Simulation summary

chromium diboride (CrB2) (R-3m), biaxially strained by -2.4% in the (10-10) plane | OFR2 | density of states within about 0.2 eV of the Fermi level 0.383 states/eV per atom | energy relative to the unstrained cell 21.59 meV/atom | mean in-plane stress, positive in tension -19.02 GPa
Sc3Rh2Pt (P4/mmm) | r2SCAN+SOC | formation energy -1.2 eV/atom
Ta2InSe2S2 (Cm) | PET-OMat-S (machine-learned potential) | transverse speed of sound in a polycrystal 1.616 km/s | elastic Debye temperature 187.0 K
Nb2Pd3Ag (P4mm) | GGA-PBEsol (remark: without LO-TO splitting) | highest zone-center phonon 226 cm-1
Ir2AgCuAl6 (P3m1), same cell size and shape as Ni2AgCuAl6 | rMS-RPBEl | density of states within about 0.2 eV of the Fermi level 0.249 states/eV per atom
K2SeCl2Br4 (I4/m) | r²SCAN (remark: doubtful) | hole mass (harmonic mean over directions) 1.306 m_e
Ti4NbN4 (I4/m) | MACE-MPA-0 (machine-learned potential) | shear modulus (Hill average) 139.3 GPa | Young's modulus (Hill average) 351.0 GPa | elastic constant C11 441.0 GPa | elastic constant C12 150.0 GPa | elastic constant C13 130.4 GPa | elastic constant C33 491.7 GPa
Mg2Ni2Al (Immm), +6.75% shear strain between [001] and [100] | GGA-PBEsol | density of states within about 0.2 eV of the Fermi level 0.436 states/eV per atom | energy relative to the unstrained cell 10.30 meV/atom | shear stress 3.234 GPa
InAl2As3 (Cc) | AM05 | volume 25 Å³/atom
Co2PdSiO4 (Fmm2) | MACE-MPA-0 (machine-learned potential) | volume 12 Å³/atom
orthorhombic CaVO3 (Pnma) | HSE | formation energy -2.8 eV/atom
silicon(IV) chloride (SiCl4) (I-43m), external pressure of 1 GPa | HSE06+D3 | calculated band gap 7.2 eV